Simulation summary

1. TaW2Mo2N5 in P3m1: AM05 DOS within ~0.4 eV of E_F 0.475 states/eV per atom
2. ordered KTa0.5Nb0.5O3 in Fm-3m, no. 225: rSCAN (remark: doubtful: it includes the strain energy of another functional's geometry) ΔH_mix relative to KTaO3 (Pm-3m) and KNbO3 (Pm-3m) 0.474 meV atom⁻¹